First-principles data

[r²SCAN] PdGe4 (Ccce): first-neighbor distance r(Pd–Ge) = 2.58 angstrom
[r²SCAN] Mg1 Pt1 Zr1 (Pnma, #62): first-neighbor distance r(Zr–Pt) = 2.67 angstrom, first-neighbor distance r(Mg–Pt) = 2.82 angstrom
[r2SCAN+U] graftonite iron(II) phosphate: first-neighbor distance r(P–O) = 1.51 angstrom, first-neighbor distance r(Fe–O) = 1.95 angstrom
[r2SCAN+rVV10] Cs1 Pu1 Te2 (R-3m, #166): first-neighbor distance r(Pu–Te) = 3.17 angstrom, first-neighbor distance r(Cs–Te) = 3.80 angstrom
[r²SCAN] Ac1 Rh2 Sn1 (R-3m, #166): first-neighbor distance r(Rh–Sn) = 2.68 angstrom, first-neighbor distance r(Ac–Rh) = 3.12 angstrom
[r2SCAN+rVV10] C14H8N2O2 (P21/c): first-neighbor distance r(C–H) = 1.08 angstrom, first-neighbor distance r(C–N) = 1.30 angstrom, first-neighbor distance r(C–O) = 1.36 angstrom
[r2SCAN+U] Sr2NiRhO6 (P21/c): first-neighbor distance r(Rh–O) = 1.93 angstrom, first-neighbor distance r(Ni–O) = 2.03 angstrom, first-neighbor distance r(Sr–O) = 2.54 angstrom
[r2SCAN+rVV10] C10H16N2O4 (P21/c): first-neighbor distance r(H–O) = 1.02 angstrom, first-neighbor distance r(C–H) = 1.08 angstrom, first-neighbor distance r(C–O) = 1.22 angstrom, first-neighbor distance r(C–N) = 1.33 angstrom
[r²SCAN] Mn1 Pd6 Ta1 (P4/mmm, #123): minimum Pd–Pd interatomic distance = 2.74 angstrom, first-neighbor distance r(Ta–Pd) = 2.74 angstrom, first-neighbor distance r(Mn–Pd) = 2.77 angstrom
[r2SCAN+rVV10] InGa2NpCl6 (R3): first-neighbor distance r(Ga–Cl) = 2.74 angstrom, first-neighbor distance r(Np–Cl) = 2.74 angstrom, first-neighbor distance r(In–Cl) = 3.06 angstrom
[r2SCAN+rVV10] Tl2SrInI6 (R3): first-neighbor distance r(In–I) = 3.08 angstrom, first-neighbor distance r(Sr–I) = 3.23 angstrom, first-neighbor distance r(Tl–I) = 3.45 angstrom
[r2SCAN+rVV10] CsRbWS4 (P21/m): first-neighbor distance r(W–S) = 2.19 angstrom, first-neighbor distance r(Rb–S) = 3.30 angstrom, first-neighbor distance r(Cs–S) = 3.58 angstrom
[r2SCAN+U] Cu3Fe(PO4)4 (Pm): first-neighbor distance r(P–O) = 1.50 angstrom, first-neighbor distance r(Cu–O) = 1.82 angstrom, first-neighbor distance r(Fe–O) = 1.93 angstrom
[r2SCAN+rVV10] Br6 Li1 Rb2 Ru1 (C2/m, #12): first-neighbor distance r(Ru–Br) = 2.52 angstrom, first-neighbor distance r(Li–Br) = 2.66 angstrom, first-neighbor distance r(Rb–Br) = 3.56 angstrom
[r²SCAN] O12 Os3 Rb2 Ti1 (C2, #5): first-neighbor distance r(Os–O) = 1.79 angstrom, first-neighbor distance r(Ti–O) = 1.83 angstrom, first-neighbor distance r(Rb–O) = 3.07 angstrom
[r2SCAN+rVV10] Ac2 Cs3 La1 S6 (C2/m, #12): first-neighbor distance r(La–S) = 2.93 angstrom, first-neighbor distance r(Ac–S) = 3.00 angstrom, first-neighbor distance r(Cs–S) = 3.53 angstrom